DFT results

According to r2SCAN meta-GGA, ordered Ga<sub>2.5</sub>Al<sub>0.5</sub>NP<sub>2</sub> (#156) (biaxially strained by -1.6% in the (11-20) plane) (remark: without LO-TO splitting) has a highest Γ-point phonon frequency of 657 cm⁻¹.
According to DD-PBE0, K<sub>2</sub>TlVSe<sub>4</sub> (#121) (under uniaxial strain of +1% in the [001] direction) has a calculated direct gap E<sub>g</sub>,dir of 2.451 eV.